Calculated properties

| Crystal | Space group | System | Theory | Remark | Result | measured |
|---|---|---|---|---|---|---|
| cubic Rb2BaSiO4 | P213 | - | r2SCAN meta-GGA | - | volume 18 Å³ per atom | - |
| monoclinic Sc2Hf4Ta2C7 | C2/m | - | r2SCAN meta-GGA | - | volume 13 Å³ per atom | - |
| WFeAl2Si2 | F222 | neutral Fe vacancy, Fe-rich | r2SCAN meta-GGA | - | defect formation energy 2.8 eV | - |
| orthorhombic Ta2MoBAs | Cmcm | - | r2SCAN+rVV10 | - | density 12.37 g/cm³; energy above competing phases 93 meV/atom; cohesive energy 6.93 eV/atom; states at Fermi level 0.23 per eV per atom | - |
| tetragonal ScAg3 | I4/mmm | - | r2SCAN meta-GGA | - | volume 18 Å³ per atom | - |
| hexagonal AlNbO3 | P-6m2 | (10-13) surface plane | r2SCAN meta-GGA | may be polar | surface energy 2.1 J/m² | - |
| monoclinic CuNbO3 | C2/m | - | r2SCAN meta-GGA | - | volume 14 Å³ per atom | - |
| PtReN2 | P63/mmc | (10-11) surface | DFT (PBEsol) | - | surface energy 2.7 J/m² | - |
| Si3N4 | P63/m | - | r2SCAN meta-GGA | - | mean surface energy of the equilibrium shape 2.15 J/m²; share of the equilibrium shape on its main form of face 35 %; flatness of the equilibrium shape 1; elongation of the equilibrium shape 1.6; sphericity of the equilibrium shape 0.91; formation energy of a 5 nm particle -1.022 eV per atom | Si3N4 (phase not stated): mean surface energy = 1.8 J/m² (powder, clean, not oxidised) |
| orthorhombic Ba2Bi2O5 | Pbam | - | r2SCAN+U | - | volume 18 Å³ per atom | - |
| tetragonal ScZrRuCu | P4/nmm | compare: mixture | PBEsol against the same mixture relaxed again | - | energy in PBEsol above the mixture of its competing phases 51 meV per atom | - |
| monoclinic Ba2BeSiO2N2 | C2/m | - | r2SCAN+rVV10 | - | shear modulus 38 GPa; Young's modulus 102 GPa | - |
| skutterudite Rh2Ge3Se3 | - | (10-11) surface plane | r2SCAN+rVV10 | - | work function 4.8 eV | - |
| hexagonal ordered Rb0.5Na0.5YO2 | P63mc | - | r2SCAN meta-GGA | - | energy of formation -3.0 eV per atom | - |
| BiAlO3 | P21/c | - | a learned potential, on slabs that it relaxed and DFT didn't | - | mean surface energy of the equilibrium shape, from slabs that a learned potential relaxed and DFT didn't 0.63 J/m²; share of the equilibrium shape on its main form of face, from slabs that a learned potential relaxed and DFT didn't 41 %; flatness of the equilibrium shape, from slabs that a learned potential relaxed and DFT didn't 1.2; elongation of the equilibrium shape, from slabs that a learned potential relaxed and DFT didn't 1.57; sphericity of the equilibrium shape, from slabs that a learned potential relaxed and DFT didn't 0.86 | - |
| KSc5S6 | P-3m1 | - | r2SCAN meta-GGA | - | mean surface energy of the equilibrium shape 0.57 J/m²; share of the equilibrium shape on its main form of face 84 %; flatness of the equilibrium shape 1.2; elongation of the equilibrium shape 1; sphericity of the equilibrium shape 0.84; formation energy of a 5 nm particle -1.982 eV per atom | - |